According to HSE06+D3, AsOF [Cc] (at 2 GPa) has a computed bandgap energy of 5.42 eV. At the vdW-DF2 level, Ga2ScAlO6 [C2/m] (on the lattice of Lu2ScAlO6) shows a reciprocal of the direction-averaged inverse hole effective mass of 0.856 m_0. According to r2SCAN, TaWMo2C4 [P3m1] (at 1.5 GPa) has a volume per atom of 10.6 Å³ per atom. According to PET-OMat-S (machine-learned potential), MgZnHg4S2Se4 [Cm] has a formation energy per atom of -0.45 eV atom⁻¹. At the r2SCAN level, Sc3Sn [Pm-3m] shows a stiffness matrix element C44 of 41.16 GPa, a ν (Hill average) of 0.309, a v_L (polycrystal) of 4.831 km s⁻¹, an aggregate shear-wave velocity V_S of 2.542 km s⁻¹ and a Debye temperature from elastic wave velocities of 297.6 K. At the TM level, ScMnPt2 [P4/mmm] (-3.6% biaxial strain in the (001) plane) shows a density of states within about 0.2 eV of the Fermi energy of 0.397 states/eV per atom, a Fermi-surface average of v_F of 4.833 10⁵ m/s, a degree of spin polarisation around E_F of -66.83 % and a largest atomic spin magnetic moment of 3.524 μB. According to r²SCAN+D3(BJ), beta-tellurium dioxide has an effective mass of electrons of 0.52 m_0. At the BEEF-vdW level, La2Ir3AlSi4 [P-4m2] (at 1.5 GPa) shows a density of states within about 0.2 eV of the Fermi energy of 0.656 states/eV per atom. According to r2SCAN, CoNiAgCu [Pmm2] (+0.5% uniaxial strain along [001]) has a uniaxial stress (+ tensile, − compressive) of 0.800 GPa. According to PBEsol, GaIn3N2Sb2 [Pm] (+1.2% uniaxial strain along [001]) has a volume per atom of 20.9 Å³ per atom. At the r²SCAN+rVV10 level, a nanosheet of Re2S2SeTe shows a density of states within about 0.2 eV of the Fermi energy of 0.320 states/eV per atom. According to HSE06, La6BiSbO6 [Cm] has a density of 6.742 g/cm3, an average distance from each atom to its closest neighbor of 2.495 angstrom, a lattice constant a of 13.88 angstrom, a lattice parameter b of 4.120 angstrom, a unit-cell parameter c of 12.36 angstrom and a conventional-cell β of 118.6 deg. At the r2SCAN level, V2WO8 [Cmm2] (+1% biaxial strain in the (001) plane) shows a lattice constant a of 3.730 angstrom, a lattice parameter b of 19.46 angstrom, a density of 4.816 g/cm3, an average distance from each atom to its closest neighbor of 1.752 angstrom, a longest V–X distance (X = first-shell neighbor) of 2.008 angstrom and a strain along the (001) plane normal of -1.034 %. At the LDA level, ordered Cs0.2Na0.8Cl [Immm] shows a volume per atom of 24.6 Å³ per atom. At the r2SCAN level, CsAcTe2 [P63/mmc] shows a stiffness matrix element C13 of 15.35 GPa, a stiffness matrix element C33 of 39.29 GPa, a stiffness matrix element C44 of 14.39 GPa, a ν (Hill average) of 0.268, a v_L (polycrystal) of 2.766 km s⁻¹ and an aggregate shear-wave velocity V_S of 1.558 km s⁻¹. At the PBEsol level, RuCuZn2 [Fm-3m] shows a density of states within about 0.4 eV of the Fermi energy of 0.447 states/eV per atom.